Computed values

Zr3SnC (Cmcm), (010)-oriented surface by DFT-r2SCAN => surface energy 1.7 J/m²